DFT results

Compound & Space group & System & Method & Result \\
\hline
monoclinic Na2S3Sc2Te & No. 5 & in the Na2Al2S3Te lattice & DFT-HSE06 & calculated band gap Eg 3.31 eV \\
tetragonal As2In3Sb & No. 119 & - & MS0 & formation energy from the elements -0.20 eV atom⁻¹ \\